DFT results

SiH3SiHSiH3/C54-TiSi2(111) (Si termination, Ti precoverage 17.6 nm⁻²), surface cell area 1.36 nm² by rev-vdW-DF2 (remark: an adsorbed state may be short-lived) -> shortest Si-Ti distance (adsorbate Si, surface Ti) 2.55 Å, shortest H-Ti distance (adsorbate H, surface Ti) 1.92 Å, largest Si-H bond length inside the adsorbate 1.71 Å, longest Si–Si bond in the adsorbed species 2.38 Å
amorphous Ga-Zn oxide (Ga:Zn = 5:1), O atom (bonded to 2 Ga and 1 Zn at 1.86 to 1.94 Å), defect-free, quenched sample 2 by LAK on r²SCAN geometries (remark: such values missed their lab check; a learned potential made the glass) -> ¹⁷O QCC (C_Q) 5.25 MHz
the aqueous reaction H2O + GeH(OH)2(GeH3) → H2 + Ge(OH)3(GeH3), undissociated molecules at 1 mol/L in pure water, no explicit solvent by r²SCAN-D4/SMD//B3LYP-D4 (remark: checked against only a few measurements) -> G(products) − G(reactants) at 25 °C -33.1 kJ/mol
the gas-phase dissociation RuMeCl⁺ → RuMe + Cl⁺ by ωB97M-V//ωB97X-D3(BJ) (remark: not checked against measurements) -> dissociation energy D_0 8.46 eV